a-Si<sub>3</sub>N<sub>4</sub> with 4.3 NH<sub>2</sub>/nm² and 4.3 NH/nm², C atom (in C5HF6O2, which has no bond to the surface; bonded to O and 2 C; one of 2 alike) of reacted hexafluoroacetylacetone (enol) (split into C5HF6O2 (with no bond to the surface) and H (on N)), adsorption density 0.86 nm⁻² by r2SCAN on r2SCAN+rVV10 geometries (remark: one small patch, and a learned potential made the glass; the surface is metastable, as it has a lower form; other products may be lower; less sure, as electrons probably drifted into a level that the hole pulls down) => q<sub>Bader</sub>(C) with the core hole (hole charge included) -0.20 e, increase in the adsorbate's Bader electron population with the core hole (an overestimate of the charge transfer) 0.10